## Ga4BNP4 in R3m, rhombohedral
r²SCAN results
length of lattice vector a: 3.603 angstrom
lattice constant c: 44.46 angstrom

## Zr4AgZn in P4/mmm, tetragonal, neutral Zr vacancy defect (13-fold site), 24-atom supercell, referenced to the pure elements
BEEF-vdW results
remark: doubtful: it includes the strain energy of another functional's geometry
E_form: 2.16 eV

## TlCdSbBr6 in P312, trigonal, (11-20) slab, 14.3 Å thick
HISS results
VBM depth below vacuum: 7.38 eV

## Ti3Ir2NiInAl2 in Amm2, orthorhombic, neutral Al antisite on the Ir site, 27-atom supercell, referenced to the pure elements
r²SCAN results
E_form: 1.68 eV

## HfCu2 in P6/mmm, hexagonal, Ag incorporated on the Cu sublattice, substituted fraction x = 1/24
HISS results
density of electronic states g(E) within roughly 0.4 eV on either side of the Fermi level: 0.385 states/eV per atom

## Cs2Li3At5 in C2/m, monoclinic, (010) slab, 9.6 Å thick
HSE results
VBM depth below vacuum: 6.02 eV

## Ra2Si in Fm-3m, (110) surface, 11.4 Å film
HSE12s results
remark: doubtful: the gap is so narrow that the bands may be crossed or inverted
calculated energy gap: 0.08 eV

## Pd2Ag7 in P-31m, (0001) surface, 13.9 Å film
HSE results
remark: doubtful
density of electronic states g(E) within roughly 0.2 eV on either side of the Fermi level: 0.202 states/eV per atom